Computed values

1. Ti8Si7Ge [P2/m], neutral Si vacancy (site 3 of 5), 32-atom cell, from the pure elements: PET-OMAD-S (machine-learned potential) (remark: doubtful) formation energy 2.1 eV